Simulation summary

formula & space group & case & theory & remark & result \\
\hline
niobium trialuminide & No. 139 & iron diffusion via vacancies, substitutional on the Al site, paired with V_Al & DFT (r2SCAN) & - & Bader charge of Fe (at the transition state) -0.31 e; magnetic moment of Fe (at the transition state) 3.09 μB; relaxation volume (at the transition state) -1.9 Å³; shortest Fe-Al distance (at the transition state) 2.53 Å; shortest Fe-Nb distance (at the transition state) 2.66 Å \\
tantalum hemicarbide & No. 164 & substitutional iron on the carbon site & DFT (r2SCAN) & - & Bader charge of Fe -1.34 e; magnetic moment of Fe 1.12 μB; relaxation volume 10.4 Å³; shortest Fe-Ta distance 2.30 Å \\
hafnium carbide & No. 225 & interstitial iron & DFT (r2SCAN) & - & Bader charge of Fe 0.43 e; magnetic moment of Fe 2.07 μB; relaxation volume 17.5 Å³; shortest Fe-C distance 1.96 Å; shortest Fe-Hf distance 2.34 Å \\
interstitial Fe impurity in hydrogenated silicon nitride dielectric (amorphous SiN:H, [H] = 20 at.%) & - & charge +3 e, most stable site in each amorphous cell, cell-averaged & DFT (r2SCAN) & the glass is a bond-switching model; the guest binds to a flaw of the glass in some cells & Bader charge of Fe 1.54 e; net spin moment 5 μB \\
TaN & P-62m & Fe migration by the interstitial mechanism & DFT (r2SCAN) & - & Bader charge of Fe (in the lowest state) -0.36 e; magnetic moment of Fe (in the lowest state) 0 μB; relaxation volume (in the lowest state) 12.8 Å³; shortest Fe-N distance (in the lowest state) 1.93 Å; shortest Fe-Ta distance (in the lowest state) 2.11 Å \\